When an O atom (bonded to 1 In, 1 Ga and 1 Zn; 3.12 Å from the defect) at an O vacancy (charge 0; the missing O was bonded to 1 In and 3 Zn; nearest metals In at 1.6 Å, Zn at 1.8 Å, Zn at 2.2 Å, Zn at 2.6 Å and In at 3.2 Å) in amorphous form of InGaZnO4 is calculated with r2SCAN meta-GGA (remark: such values missed their lab check; a learned potential made the glass), the nuclear quadrupole coupling constant C_Q of ¹⁷O is 4.70 MHz and the asymmetry parameter of the nuclear quadrupole interaction is 0.66.

When the reaction O-Ru(C5H5)* + H2 → O-RuH* + CpH (co-reactant's ligand exchange; following O-H* + RuCp2 → O-Ru(C5H5)* + CpH; the grafted Ru is bonded to one O and one OH of the surface) on α-cristobalite SiO2(101) with 4.9 single silanols per nm² (1.63 nm² cell) is calculated with r2SCAN+rVV10, the interatomic distance of the newly created Ru-H bond in the reaction product is 1.57 Å.